First-principles data

Nb3W4Mo4 [C2/m] / PBEsol / lowest q = 0 optical phonon frequency ν_opt (minus sign if imaginary): 69.84 cm-1